rev-vdW-DF2 gives Li2HfS3 (Immm) a net magnetization of 0.00 Bohr magnetons per atom.
rev-vdW-DF2 predicts that Cl2O4 (P21) has a net magnetization of 0.00 Bohr magnetons per atom.
DFT-r2SCAN gives CsPt4Si4 (I4/m) a net magnetization of 0.00 Bohr magnetons per atom.
optB86b-vdW gives Pd2TeCl2 (Imm2) a net magnetization of 0.00 Bohr magnetons per atom.
DFT-r2SCAN gives TlFeO2 (Ima2) a net magnetization of 0.00 Bohr magnetons per atom.
r²SCAN+U predicts that RbMnOCl2 (I4/mcm) has a net magnetization of 0.00 Bohr magnetons per atom.
r²SCAN+rVV10 predicts that ullmannite-type BiIrSe has a net magnetization of 0.00 Bohr magnetons per atom.
DFT-r2SCAN predicts that GaAl3O6 (Pmn21) has a net magnetization of 0.00 Bohr magnetons per atom.